Computed values

LAK on r2SCAN geometries run on Zn-doped 3C-SiC (F-43m, 7.6×10²⁰ cm⁻³, 1.56% of C sites substituted), neutral dopants arranged periodically, fixed undoped r2SCAN cell, without spin-orbit interaction (remark: not checked against measurements) finished: percentage contribution of zinc to the conduction band minimum (CBM) = 1.8 %, energy of the minority-spin conduction band edge relative to the majority-spin edge = 0.020 eV